First-principles data

| formula | symmetry | case | functional | remark | surface energy [J/m2] |
|---|---|---|---|---|---|
| Ru2IrSi3 | P4/mmm | (101)-oriented surface, 11.2 Å film | PET-OMat-S (machine-learned potential) | - | 1.63 |
| In3Ga2As2Sb3 | I-4m2 | (100)-oriented surface, 8.7 Å film | SOGGA | doubtful: it includes the strain energy of another functional's geometry | 0.50 |
| Au3GaSn | P21/m | (010)-oriented surface, 8.4 Å film | HSE06 | doubtful: it includes the strain energy of another functional's geometry | 0.70 |
| CuAsO4 | I41md | (110)-oriented surface, 9.0 Å film | PBEsol+U | doubtful: it includes the strain energy of another functional's geometry | 0.37 |
| Zr2Al3 | P4/m | (110)-oriented surface, 14.0 Å film | EAM (force field) | - | 1.32 |
| cadmium metastannate | R3c | (11-20)-oriented surface, 8.3 Å film | HISS+SOC | doubtful: it includes the strain energy of another functional's geometry | 1.36 |
| PtAl4Ge | P4/mmm | (101)-oriented surface, 13.8 Å film | PBEsol | - | 0.99 |
| ScAgGa | P63/mmc | (11-20) surface, 4.4 Å film | HSE06 | doubtful: it includes the strain energy of another functional's geometry | 1.20 |